Simulation summary

Task: estimate the LDA result for Ti substituting for Y (site 1 of 2) in Y2InGaAl2N6 in P1 (16.7% Ti).
Answer: calculated widest gap near the Fermi level 2.236 eV and calculated gap between filled and empty levels 0.000 eV

Task: estimate the HSE06@PBE result for ordered Sn0.5Ge1.5SiN4 in Pm, monoclinic.
Answer: calculated widest gap near the Fermi level 3.358 eV and calculated gap between filled and empty levels 3.358 eV

Task: estimate the PBE result for a niobium-on-titanium substitution (NbTi) in TiTaC in Imma, orthorhombic (1 of 8 replaced) (remark: doubtful: it includes the strain energy of another functional's geometry).
Answer: substitution energy 0.32 eV

Task: estimate the LAK result for a neutral chromium-site vacancy (VCr) in rutile CrO2 in P4_2/mnm, tetragonal (24-atom simulation cell).
Answer: density of states within about 0.4 eV of the Fermi level 0.305 states/eV per atom, spin polarisation near the Fermi level 99.96 %, net spin moment of the cell 10 μB and largest spin moment on one atom 2.191 μB

Q: What does PBEsol give for Zr2Fe in I4/mcm?
A: The density of states within about 0.4 eV of the Fermi level is 1.096 states/eV per atom.

Q: What does LDA give for ordered PbS0.25Se0.25Te0.5 in R3m, rhombohedral?
A: The elastic constant C13 is 42.87 GPa, the elastic constant C33 is 75.39 GPa, the elastic constant C44 is 51.18 GPa and the Poisson's ratio (Hill average) is 0.263.

Q: What does r²SCAN give for Sb substituting for Sn (site 2 of 4) in Pb2Sn4S3Se3 in Pm (12.5% Sb)?
A: The calculated widest gap near the Fermi level is 0.606 eV and the calculated gap between filled and empty levels is 0.000 eV.

Q: What does RPBE give for a neutral indium-site vacancy (VIn) in Al2InN3 in Cmc2_1, orthorhombic (48-atom supercell, elemental reference states) (remark: doubtful: it includes the strain energy of another functional's geometry)?
A: The formation energy is 5.29 eV.

Task: estimate the PBEsol result for Mn4Fe8Co3Ni in I4mm, tetragonal.
Answer: volume 10.9 Å³/atom

Q: What does r²SCAN give for a bismuth-on-tellurium substitution (BiTe) (site 5 of 5) in In3GaGeTe5 in C2, monoclinic (1 of 15 replaced)?
A: The substitution energy is 0.71 eV.

Q: What does HSE06@PBE give for the (11-20) surface of Ga2CS in R3m, rhombohedral (3.5 Å thick film)?
A: The calculated band gap is 2.34 eV.

Q: What does PBEsol give for CsRbIn2Br3F3 in R3m, rhombohedral (remark: doubtful: the cell and its end members may not have kept one structure)?
A: The energy of mixing from Cs2In2Br3F3 and Rb2In2Br3F3 in the R3m structure is 3.591 meV/atom.

Q: What does PBEsol give for the (001) surface of stishovite (SiO2) (5.4 Å thick film)?
A: The surface energy is 1.29 J/m2.
In experiments on SiO2 (amorphous), the mean surface energy is 0.27 J/m² (surface enthalpy).

Task: estimate the r²SCAN result for the (110) surface of SiGeO4 in I41md (6.5 Å film).
Answer: ionization potential 8.91 eV

Task: estimate the PBE result for ZrSiC2 in R3m, rhombohedral.
Answer: volume 13.4 Å³/atom

Task: estimate the LDA result for the (0001) surface of Bi-I (7.8 Å thick film) (remark: doubtful).
Answer: density of states within about 0.2 eV of the Fermi level 0.108 states/eV per atom

Q: What does r²SCAN give for Hf2CN in R-3m?
A: The density of states within about 0.4 eV of the Fermi level is 0.204 states/eV per atom.

Q: What does PBEsol give for YAl4N5 in I4/m, tetragonal?
A: The electron effective mass is 0.39 m_e.

Q: What does r²SCAN give for Al substituting for Sn in SnSi3C4 in P-43m (1 in 4) (remark: doubtful: it includes the strain energy of another functional's geometry)?
A: The substitution energy is -1.19 eV.

Q: What does r²SCAN give for Zr3TaSi2Ge2 in Fmmm?
A: The density of states within about 0.4 eV of the Fermi level is 0.420 states/eV per atom.

Task: estimate the LDA result for CoNi3Al4 in Im-3m, cubic (remark: doubtful).
Answer: volume 11.3 Å³/atom

Task: estimate the HSE06@PBE result for CsSrCl3 in Cmcm.
Answer: calculated band gap 6.80 eV

Task: estimate the r²SCAN+rVV10 result for a sheet of Nb2STe2Se.
Answer: work function 5.19 eV

Task: estimate the PBE+D3(BJ) result for the (010) surface of InGa2Sb3 in Imm2, orthorhombic (20.2 Å thick film).
Answer: electron affinity 4.19 eV